Computed values

| formula | symmetry | method | E_ads(Cl) from RPBE [eV] | E_ads of OH (RPBE) [eV] | difference in adsorption energy (Cl minus OH) calculated with the RPBE functional [eV] |
|---|---|---|---|---|---|
| (0001) Mg2Cu3Ge surface | P6_3/mmc, hexagonal | RPBE | -1.19 | -0.69 | -0.50 |